tetragonal RbCuBr3 (space group I4/mmm, #139) by r2SCAN+rVV10 (remark: without LO-TO splitting) → ω_max(Γ) 269 1/cm
ZnRh2O4 spinel by r²SCAN (remark: without LO-TO splitting) → ω_max(Γ) 620 1/cm
rhombohedral Ba2CaNi3F12 (space group R-3m, #166) by r2SCAN+U (remark: has imaginary modes; without LO-TO splitting) → ω_max(Γ) 541 1/cm
B2 YIn (space group Pm-3m) by r²SCAN (remark: without LO-TO splitting) → ω_max(Γ) 130 1/cm